Calculated properties

We ran PBE0-D3(BJ)/SMD//B3LYP-D4 on breaking of the Hf–O bond of cluster Hf(OH)3–OY(OH)2(H2O) (model of doped or mixed HfO2) by OH⁻ ions in water (extra explicit H2O: 3, etchant: 1 mol/L, reaction type: hydrolysis) (remark: this method missed its lab check; the change with temperature is unreliable; the metal has fewer neighbors than in many solids, so may react far more easily than its film; the metal may hold too few waters; ωB97M-V's barriers on metals are below measured ones; forms with a further bridge, which can be much lower, were left out) and found that its log10(k_Eyring/s⁻¹) per bond at 80 °C with 1 mol/L etchant is 4.7. We ran LC-ωPBE-D3(BJ)/SMD//B3LYP-D4 on the aqueous cleavage of the Si-N bond of Si(NHSiH3)2(NH2)-NHSiH3 (a cluster model of silicon nitride) by HO2⁻ (keeping its O-O bond) (3 further explicit waters, etchant at 1 mol/L, associative path) (remark: this method missed its lab check; the change with temperature is unreliable; ωB97M-V's Si-N barriers are far below those from measured etch rates) and found that its log10(k_Eyring/s⁻¹) per bond at 80 °C with 1 mol/L etchant is 2.5.